We ran MACE-MPA-0 (machine-learned potential) on Ge substituting for Ru in RuAl6 (space group Cmcm) (1 in 4) and found that its substitutional energy is 3.71 eV.

When the point defect Ge_P (site 3 of 3) in ordered InP0.5As0.25Sb0.25 (space group Pmm2) (substituted fraction x = 1/8) is calculated with MACE-MPA-0 (machine-learned potential), the substitutional energy is 0.67 eV.

We ran SevenNet-0+D3(BJ) (machine-learned potential) on the point defect Sn_Te in β-GaTe (substituted fraction x = 1/16) and found that its substitutional energy is 1.16 eV.

When the point defect Ta_Nb (site 1 of 3) in Nb3V2CN4 (space group P3m1) (substituted fraction x = 1/12) is calculated with PET-OMAD-S (machine-learned potential), the substitutional energy is -0.06 eV.

We ran r²SCAN+D3(BJ) on the point defect In_Ti in LN-type ZnTiO3 (substituted fraction x = 1/14) and found that its substitutional energy is 6.74 eV.

When the point defect Cu_Mg (next to 4 Ir, 4 Mg and 3 Si) in ordered Mg1.5Zn0.5IrSi (space group P3m1) (substituted fraction x = 1/12) is calculated with PBEsol, the substitutional energy is 0.58 eV.

We ran HSE06 on the point defect Ga_Fe (next to 4 Fe, 3 Ni and 5 Pt) in Fe5Pt4Ni4 (space group P-1) (substituted fraction x = 1/10) (remark: doubtful: it includes the strain energy of another functional's geometry) and found that its substitutional energy is -0.69 eV.

We ran MACE-MPA-0 (machine-learned potential) on the point defect Sn_As (next to 1 Cs, 3 K and 7 Rb) in ordered Cs0.5Rb1.5KAs (space group P3m1) (substituted fraction x = 1/8) and found that its substitutional energy is 1.06 eV.

We ran r2SCAN on Cu substituting for Sn in SnGe6Se3Te4 (space group Cm) (1 in 4) (remark: doubtful: it includes the strain energy of another functional's geometry) and found that its substitutional energy is 0.57 eV.

We ran r²SCAN+SOC on the point defect Ag_Mg in Mg2Rh5ZnB2 (space group P4/mbm) (substituted fraction x = 1/8) and found that its substitutional energy is 1.90 eV.

When S substituting for As (site 3 of 5) in In2Ga6As5Sb3 (space group P3m1) (1 in 15) is calculated with r²SCAN+D3(BJ) (remark: doubtful: it includes the strain energy of another functional's geometry), the substitutional energy is 0.32 eV.

When the point defect B_Si in orthorhombic Ba2SiO4 (substituted fraction x = 1/4) is calculated with LDA (remark: doubtful: it includes the strain energy of another functional's geometry), the substitutional energy is 3.71 eV.